DFT results

[SevenNet-0 (machine-learned potential)] Nb₂SrPbO₆ [P4/mmm] (remark: without LO-TO splitting): ω_max(Γ) = 597 1/cm
[PBE+D3(BJ)] hexagonal sodium antimonide [P6₃/mmc], (0001) in-plane biaxial strain of -1.5% (remark: without LO-TO splitting): ω_max(Γ) = 217 1/cm
[r²SCAN] Ti₃HfO₈ [Pmmm]: distance from Ti to its farthest first-shell neighbor = 2.009 Å
[PBE] MgSiV₂O₈ [Amm2]: hole effective mass mh* harmonically averaged over directions = 2.526 mₑ
[MACE-MPA-0 (machine-learned potential)] PbRuO4 [P-421m], -2% biaxial strain in the (100) plane: energy difference ΔE with respect to the unstrained lattice = 5.380 meV atom⁻¹, average in-plane stress (tensile positive) = -3.333 GPa
[PBEsol] MoWGeSi₃ [Amm2], (100) in-plane biaxial strain of -0.5%: distance from Si to its farthest first-shell neighbor = 2.682 Å, strain perpendicular to the (100) plane = 0.177 %
[PET-OMat-S (machine-learned potential)] Hg2Be5S6Te [R3m]: atomic volume = 18.8 Å3/atom
[PBE] RuCo5Cu [P-6m2]: atomic volume = 11.5 Å3/atom
[PBE] Ni₂V₂NbTa [Amm2]: formation energy per atom = -0.20 eV per atom
[MACE-MPA-0 (machine-learned potential)] TaSi₃C₂Ge₂ [P3m1] (remark: doubtful: it includes the strain energy of another functional's geometry): formation energy per atom = 0.15 eV per atom
[r²SCAN] GeTaCSn [Pmm2] (remark: doubtful: it includes the strain energy of another functional's geometry): formation energy per atom = 0.54 eV per atom
[PBE+U] NiZnAg₂F₇ [Imma]: magnetic moment per atom = 0.00 μB per atom
[vdW-DF2] AlB₃N₂Sb₂ [Cm] (remark: doubtful: it includes the strain energy of another functional's geometry): formation energy per atom = 0.16 eV per atom
[PBEsol] Ru₂TaTi [P4/mmm]: atomic volume = 14.8 Å3/atom
[PBEsol] NiFeCr₆ [Pm3̄]: electronic DOS in a window of about ±0.2 eV centered on the Fermi energy = 1.408 states/eV per atom, DOS spin polarization near EF = 12.75 %, largest local spin magnetic moment μ_spin = 1.103 Bohr magnetons
[r²SCAN] defect chalcopyrite cadmium gallium selenide, (001) in-plane biaxial strain of +4.5%: unit-cell edge length a = 6.075 Å, length of lattice vector c = 10.21 Å, density ρ = 5.003 g/cm3, average nearest-neighbour interatomic distance = 2.462 Å, shortest Ga–X distance (X in the first shell) = 2.420 Å, distance from Ga to its farthest first-shell neighbor = 2.434 Å [experiment: unstrained CdGa2Se4 (defect chalcopyrite, I-4): a = 5.743, c = 10.73 Å (298 K), density 5.32 g/cm³]
[r²SCAN] NaTaN2 [R-3m]: theoretical bandgap energy = 1.27 eV
[Stillinger-Weber (force field)] HgCd₃S₂Se₂ [Pmm2]: lowest optical phonon frequency at Γ (imaginary shown as negative) = 64.38 1/cm
[optB86b-vdW] AlBN₂ [P3̄m1]: electronic DOS in a window of about ±0.2 eV centered on the Fermi energy = 0.380 states/eV per atom
[LDA+SOC] HfTaC2 [P4/mmm], on the lattice of TiTaC2: electronic DOS in a window of about ±0.2 eV centered on the Fermi energy = 0.266 states/eV per atom, average vF = 7.785 10⁵ m/s
[r²SCAN] manganese(III) oxide (Mn₂O₃) [R3̄c], FM: magnetic moment per atom = 1.58 μB per atom
[PBE] Sb₂AsPO₁₀ [C2], -0.75% strain applied along the [001] axis: unit-cell edge length a = 6.857 Å, unit cell dimension b = 8.482 Å, length of lattice vector c = 7.135 Å, density ρ = 4.510 g/cm3, average nearest-neighbour interatomic distance = 1.721 Å, shortest P–X distance (X in the first shell) = 1.553 Å
[r²SCAN] BiMg₃PAs₂ [P6̄m2], at p = 2 GPa: lowest optical phonon frequency at Γ (imaginary shown as negative) = -26.70 1/cm
[PET-MAD-S 1.6+D3(BJ) (machine-learned potential)] InSbSeTe₂ [Cm] (remark: without LO-TO splitting): ω_max(Γ) = 188 1/cm